Computed values

α-cristobalite SiO2(101) with 4.9 single silanols per nm², band of the Ta-O stretch of OH bonded to Ta (one mode per cell) at the reacting site after the step Ta-O-H* + HfCl4 → Ta-O-HfCl3* + HCl (earlier: TaCl5 binds at O-H and loses Cl as HCl, then H2O replaces the grafted group's Cl with OH, releasing HCl (four times)), 1.6 nm² cell by r2SCAN+rVV10 (remark: the product may have lower forms) → mean length of the bonds involved in the stretch 1.867 angstrom, Cartesian force constant of the bonded pair projected onto the bond axis 29.0 eV/Å²